Calculated properties

r²SCAN+rVV10 predicts that C4H12N2O13Sr2 (P-1, #2) has a nearest neighbours (O–H) of 0.97 Å, a nearest neighbours (C–H) of 1.09 Å, a nearest neighbours (O–N) of 1.25 Å, a nearest neighbours (C–O) of 1.26 Å and a nearest neighbours (Sr–O) of 2.49 Å.